Ba1 N8 O1 Si6 in Imm2, V(O) defect | DD-RSH-CAM | (0/1-) acceptor level above the valence band 5.49 eV | (0/1-) acceptor level below the conduction band 1.24 eV | (1-/2-) double acceptor level above the valence band 5.71 eV | (1-/2-) double acceptor level below the conduction band 1.02 eV